According to HSE06 hybrid DFT, trigonal FeGa2S4 has a computed direct band gap of 1.89 eV.